DFT results

We ran r²SCAN+rVV10 on WOCl4 adsorbed on the bare (0001) facet of Ru (coverage 0.99 per nm², reacted: split into WOCl3 (on Ru) and Cl (on Ru), 1 W-Cl bond opened) and found that its shortest bond from adsorbate W to surface Ru is 2.44 Å, its shortest bond from adsorbate Cl to surface Ru is 2.41 Å and its shortest bond from adsorbate O to surface Ru is 2.11 Å.